Computed values

| crystal | symmetry | functional | remark | total energy with respect to the P3221 structure [meV atom⁻¹] |
|---|---|---|---|---|
| SiO2 | I41/amd | r²SCAN | doubtful: it includes the strain energy of another functional's geometry | 208.3 |